Calculations on P substituting for Hf in monoclinic hafnium dioxide (charge 0, spin 1/2, about C1 symmetry, nucleus: P with 3 O at 1.57 to 1.59 Å, part of the defect and with the most spin) with hybrid DFT (HSE06) (remark: this charge is never the stable one; the isotropic part lacks core polarization) yield an eigenvalue of A(³¹P) closest to zero of 3204 MHz, a ³¹P principal hyperfine coupling constant (intermediate in magnitude) of 3208 MHz and a ³¹P principal hyperfine coupling constant (largest in magnitude) of 3778 MHz.
Calculations on the Ga self-interstitial in zincblende gallium monophosphide (charge +2, spin 1/2, about Td symmetry, nucleus: P with 4 Ga at 2.35 to 2.36 Å, 9.74 Å from the atom with the most spin, mean of 12 alike) with hybrid DFT (HSE06) (remark: the isotropic part lacks core polarization) yield an eigenvalue of A(³¹P) closest to zero of 4.50 MHz, a ³¹P principal hyperfine coupling constant (intermediate in magnitude) of 4.66 MHz and a ³¹P principal hyperfine coupling constant (largest in magnitude) of 7.07 MHz.
Calculations on a defect pair of P substituting for Si and an interstitial H atom in alpha-quartz silicon(IV) oxide in P3221 (charge -1, spin 1/2, about C1 symmetry, nucleus: P with 1 H at 1.44 Å and 4 O at 1.67 to 1.77 Å, part of the defect and with the most spin) with hybrid DFT (HSE06) (remark: this charge is never the stable one; the isotropic part lacks core polarization) yield an eigenvalue of A(³¹P) closest to zero of 2391 MHz, a ³¹P principal hyperfine coupling constant (intermediate in magnitude) of 2401 MHz and a ³¹P principal hyperfine coupling constant (largest in magnitude) of 2847 MHz.
Calculations on P substituting for O in monoclinic gallia (charge 0, spin 1/2, on the O site with 3 Ga at a mean 1.91 Å, about Cs symmetry, nucleus: P with 3 Ga at 2.20 to 2.28 Å, part of the defect and with the most spin) with hybrid DFT (HSE06) (remark: this charge is never the stable one; the isotropic part lacks core polarization) yield an eigenvalue of A(³¹P) closest to zero of 117 MHz, a ³¹P principal hyperfine coupling constant (intermediate in magnitude) of 118 MHz and a ³¹P principal hyperfine coupling constant (largest in magnitude) of 860 MHz.